Computed values

Ce substituting for Zr (Ce_Zr) in monoclinic zirconium(IV) oxide in #14 was studied in DD-RSH-CAM, where its nearest-neighbour Ce–O distance, charge state +2 equals 2.13 angstrom, its off-center distance of the Ce dopant, charge state +2 equals 0.22 angstrom, its nearest-neighbour Ce–O distance, charge state 0 equals 2.13 angstrom, its off-center distance of the Ce dopant, charge state 0 equals 0.05 angstrom, its nearest-neighbour Ce–O distance, charge state -1 equals 2.24 angstrom and its off-center distance of the Ce dopant, charge state -1 equals 0.10 angstrom.